| compound | case | functional | nearest-neighbour Mo–C distance, charge state +3 [Å] | nearest-neighbour Mo–C distance, charge state +2 [Å] | nearest-neighbour Mo–Si distance, charge state +1 [Å] | nearest-neighbour Mo–Si distance, charge state 0 [Å] |
|---|---|---|---|---|---|---|
| 4H-silicon carbide | $\mathrm{Mo_{i}}$ defect | DD-RSH-CAM | 2.11 | 2.14 | 2.18 | 2.19 |